Calculated properties

* WSeTe (P-6m2): HSE06@PBE calculated energy gap 1.14 eV